pair of neutral C and Y atoms in vacuum, lowest electronic state found, classical scattering by the repulsive part of the potential, Y striking C at rest, by laboratory energy | scalar-relativistic r2SCAN (remark: not checked against measurements) | nuclear stopping power per unit atomic number density at 840 eV: 437 eV Å² | nuclear stopping power per unit atomic number density at 2521 eV: 766 eV Å² | nuclear stopping power per unit atomic number density at 8402 eV: 1170 eV Å² | nuclear stopping power per unit atomic number density at 25206 eV: 1510 eV Å²
gas-phase dissociative ionization e⁻ + TiCl3(StBu) → TiCl3 + StBu⁺ (rearranged) + 2 e⁻ | ωB97M-V//ωB97X-D3(BJ) (remark: not checked against measurements) | E$_{th}$ (thermochemical, 0 K): 8.80 eV
the reactant complex of the gas-phase ligand exchange RhCl(PF3)2 + AlH(CH3)2 → RhH(PF3)2 + Al(CH3)2Cl, singlet | ωB97X-D3(BJ) | length of the Rh–Cl bond that is cleaved in the reaction: 2.41 Å | Rh-Cl MBO (bond broken on reaction): 0.53 | length of the Al–H bond that is cleaved in the reaction: 1.59 Å | Al-H MBO (bond broken on reaction): 0.88 | r_Rh–H (bond formed during the reaction): 3.00 Å | Mayer bond order of the Rh–H bond formed in the reaction: 0.06
V_O defect in the interface region of a-HfO$_2$ on a-In$_3$GaZn$_2$O$_8$, 0.8 Å into the amorphous HfO2 from interface 1, total charge +2, reaction: H in the O vacancy + H on a nearby anion → the vacancy + H2 | r2SCAN (remark: one path at one site in one model; the reactants have a lower arrangement; not checked against measurements) | forward activation energy: 0.16 eV | energy difference between final and initial states, E$_f$ − E$_i$: -0.95 eV
alpha-quartz silicon dioxide (P3$_2$21), tellurium replacing oxygen (Te$_{\mathrm{O}}$), net spin 1 μB at charge +1 and 0 μB at charge 0 | r2SCAN (remark: such values missed their lab check) | PL FWHM (0 K, electron capture, initial charge +1): 0.58 eV | emission FWHM at 0 K for hole capture in charge state 0: 0.57 eV
nitrogen incorporated in place of oxygen in an amorphous In-Zn-O network (In-to-Zn ratio of 2 to 1), at an O site originally bonded to Zn at 1.98 Å, In at 2.12 Å, In at 2.12 Å, In at 2.59 Å | HISS (remark: a learned potential made the glass; not checked against measurements, and a related check on crystals missed; one site in one model) | reaction energy for filling the oxygen vacancy with ½N$_2$ (charge state 0 → -1, Fermi level at the CBM, negative if favorable): -0.70 eV | reaction energy for filling the oxygen vacancy with ½N$_2$ (charge state +2 → -1, Fermi level at the CBM, negative if favorable): 0.34 eV
Ni$_2$HfSb (P6$_3$/mmc), r2SCAN structure | PBEsol | a-axis ρ₀λ figure of merit in the constant-mean-free-path approximation: 11.9 ×10⁻¹⁶ Ω m² | ρλ along the c axis at constant λ: 32.7 ×10⁻¹⁶ Ω m² | constant-mean-free-path ρλ (harmonic mean over the three principal axes): 15.1 ×10⁻¹⁶ Ω m²
amorphous WO$_3$ slab with a surface OH density of 4.1 per nm², modeling the native oxide on tungsten, reaction [C2H3O2]* + HfCl4 → Cl* + [C2H3O2]HfCl3 at a full inhibitor layer of acetic acid (bound by AcOH + OH* → C2H3O2* + H2O; 3.4 per nm²), less one molecule per cell,, 1.46 nm² cell | rev-vdW-DF2//r2SCAN+rVV10 (remark: not checked against measurements; from a constrained structure, not a true saddle; one patch of a glass that a learned potential made) | ΔE$_{TS}$ (vs. separated reactants): 0.11 eV
ordered Hf$_{0.5}$Zr$_{0.5}$O$_2$ (Pc), aluminum replacing hafnium (Al$_{\mathrm{Hf}}$), polar orthorhombic phase, Hf and Zr in alternate (001) planes, charge 0, spin 1/2, about C1 symmetry, nucleus: O with 1 Al at 1.97 Å, 1 Hf at 2.04 Å and 1 Zr at 2.17 Å, 2.46 Å from the atom with the most spin | r2SCAN on HSE06 geometries (remark: a lower, rearranged state exists; in a test radical the isotropic part was over 25% off the all-electron value) | ¹⁷O A$_{iso}$: -28.0 MHz | anisotropic part b of the ¹⁷O hyperfine interaction (A∥ = a$_{iso}$ + 2b): -23.0 MHz
gaseous Co(SiH3), name: (silyl)cobalt | binary-encounter-Bethe (BEB) theory on Hartree-Fock orbitals with an ωB97M-V threshold (remark: not checked against measurements; Hartree-Fock's electronic state may differ from DFT's) | total electron-impact ionization cross section at 50 eV: 8.01 Å² | total electron-impact ionization cross section at 70 eV: 8.00 Å² | total electron-impact ionization cross section at 100 eV: 7.49 Å² | total electron-impact ionization cross section at 200 eV: 5.80 Å² | total electron-impact ionization cross section at 500 eV: 3.47 Å² | total electron-impact ionization cross section at 1000 eV: 2.15 Å²
cation-deficient wurtzite Zn$_{0.67}$Mg$_{0.33}$O with 4.17% of cation sites vacant to compensate Hf on 4.17% of cation sites, stress-free, one quasi-random Zn28Mg16Hf2O48 cell, single domain | LDA (remark: not checked against measurements) | C11: 189 GPa | C12: 117 GPa | C13: 102 GPa | C33: 126 GPa | C44: 44 GPa
amorphous phase of In-Ga-Zn-O with 2:2:1 cation stoichiometry, Zn atom (bonded to 5 O; 2.95 Å from the defect) at interstitial H (charge -1; as a hydroxyl; nearest metals Zn at 2.5 Å, In at 2.7 Å, In at 2.8 Å, Ga at 2.9 Å and Zn at 2.9 Å) | LAK on r2SCAN geometries (remark: such values missed their lab check; a learned potential made the glass; it may ionize in a larger cell; metals trap two of the electrons, and in HSE06 such forms are almost never as stable as charge +1; includes a lasting rearrangement of the glass) | C_Q (e²qQ/h) of ⁶⁷Zn: -26.9 MHz
monoclinic HfO2 (P21/c), Si on Hf's site next to interstitial O, charge -2, on the O site with 3 Hf at 2.04 to 2.14 Å | r2SCAN (remark: such values missed their lab check) | O 1s initial-state CLS (binding-energy scale, perfect-crystal reference) of one atom at a distance of 5.5 Å from the defect centre: -0.80 eV
Cl$_2$ on amorphous Si$_3$N$_4$ (4.3 NH$_2$ and 4.3 NH per nm²), coverage 0.86 per nm², intact | r2SCAN+rVV10 (remark: not checked against measurements; one small patch, and a learned potential made the glass; the surface is metastable, as it has a lower form) | ΔE$_{ads}$ (negative means binding): -1.05 eV
charge-compensated Eu-doped tetragonal HfO$_2$ (P42/nmc) with Eu on 6.25% of cation sites and vacancies on 1.56% of O sites, stress-free, one quasi-random Hf30Eu2O63 cell | r2SCAN+rVV10 (remark: this method missed its lab check; the tetragonal cell is distorted, and is tetragonal only on average; the cell is held, and may deform if free) | mean static relative permittivity at constant strain: 44.2 | lowest eigenvalue of the clamped static dielectric tensor: 21.9 | middle principal static relative permittivity at fixed strain: 50.0 | greatest principal value of the static relative permittivity tensor at zero strain change: 60.5
the 180° domain wall on (100) in tetragonal BaTiO3, at -0.5% biaxial strain across the polar axis | r2SCAN+rVV10 (remark: not checked against measurements) | areal energy density of the domain wall: 11.7 mJ/m² | domain-wall motion barrier per unit wall area: 36.1 mJ/m² | domain-to-domain polarization change, ΔP: 75.1 μC cm⁻² | normal expansion at the domain wall, δ$_⊥$: 0 pm | largest Bloch-like polar displacement in the wall: 0.02 Å
tetragonal (P42/nmc) Hf0.5Zr0.5O2 with V on 6.25% of the cation sites and N on 3.12% of the anion sites, stress-free, one quasi-random Hf15Zr15V2O62N2 cell | LDA (remark: the same calculation in r2SCAN+rVV10 missed its lab check) | ΔE vs. Pca2_1: 16.3 meV per formula unit
the reaction CH2C(CH)CH2* → CH2C(CH)CH* + H* on Ru/Si-terminated CsCl-type RuSi(110) | harmonic transition-state theory on r2SCAN+rVV10//rev-vdW-DF2 (remark: the same calculation in rev-vdW-DF2 missed its lab check on barriers) | base-10 logarithm of the forward reaction rate constant in s⁻¹ at 200 °C: 6.0 | base-10 logarithm of the forward reaction rate constant in s⁻¹ at 300 °C: 7.2 | base-10 logarithm of the forward reaction rate constant in s⁻¹ at 400 °C: 8.0 | log10 k$_b$ (s⁻¹ per site, unit coverages) at 300 °C: 9.1
reaction MoH(Cp)* → MoH* + (Cp)* on Mo(111) | harmonic transition-state theory on r2SCAN+rVV10//rev-vdW-DF2 (remark: the same calculation in rev-vdW-DF2 missed its lab check on barriers) | base-10 logarithm of the forward reaction rate constant in s⁻¹ at 200 °C: 2.5 | base-10 logarithm of the forward reaction rate constant in s⁻¹ at 300 °C: 4.2 | base-10 logarithm of the forward reaction rate constant in s⁻¹ at 400 °C: 5.4 | log10 k$_b$ (s⁻¹ per site, unit coverages) at 300 °C: 7.1
the gas-phase reaction ScCp3 + H2O → ScCp2(OH) + CpH | transition-state theory on r2SCAN-D4//PBE0-D3(BJ) (remark: not checked against measurements; the reactants first form a complex; the barrier from the reactants' complex may be much higher) | log10(k$_{obs}$/s⁻¹) under pseudo-first-order conditions, 100 Pa co-reactant, 200 °C: 6.5 | log10(k$_{obs}$/s⁻¹) under pseudo-first-order conditions, 100 Pa co-reactant, 300 °C: 5.8 | log10(k$_{obs}$/s⁻¹) under pseudo-first-order conditions, 100 Pa co-reactant, 400 °C: 5.4
the aqueous cleavage of the Al-O bond of AlF2(H2O)-OAl(OH)2(H2O) (a cluster model of Al2O3) by H3PO4, 3 further explicit waters, etchant at 1 mol/L, a path on which the metal first binds the new group | LC-ωPBE-D3(BJ)/SMD//B3LYP-D4 (remark: this method missed its lab check; the metal has fewer neighbors than in many solids, so may react far more easily than its film; the metal may hold too few waters; ωB97M-V's barriers on metals are below measured ones; forms with a further bridge, which can be much lower, were left out) | free energy of activation ΔG$_{act}$ (25 °C, max. rise from reactants or any prior minimum): 35.3 kJ mol⁻¹ | log10 of the per-bond transition state theory rate in s⁻¹ at 25 °C in 1 M etchant: 6.6
monoclinic ZrO$_2$, space group P21/c, doped with lanthanum (6.25% of cation sites) and containing 1.56% compensating oxygen vacancies, clamped to the polar phase's (111) plane at +2% biaxial strain, in its own lowest orientation, one quasi-random Zr30La2O63 cell | r2SCAN+rVV10 (remark: not checked against measurements) | mean static relative permittivity at constant strain: 22.1 | out-of-plane static permittivity at fixed strain, long axis about 55° and twofold axis about 55° from the film normal, with the normal inside the obtuse monoclinic angle: 22.6 | tr(ε$_∞$)/3: 4.99 | lowest eigenvalue of the clamped static dielectric tensor: 19.2 | middle principal static relative permittivity at fixed strain: 22.8 | greatest principal value of the static relative permittivity tensor at zero strain change: 24.2
dissociation of adsorbed C$_2$H$_5$ into adsorbed CH$_3$CH and H on Rh(211) | rev-vdW-DF2 (remark: this method missed its lab check) | transition-state energy relative to the adsorbed reactant: 0.31 eV
3C-carborundum (F-43m), indium replacing silicon (In$_{\mathrm{Si}}$), charge -1 | PBEsol (partly with r2SCAN force constants) + T-matrix (remark: not checked against measurements; the defect's scattering is probably a little low; a weak resonance can come from the cell's size; from a small supercell, whose images affect the defect strongly) | frequency of resonant phonon scattering: 4.2 THz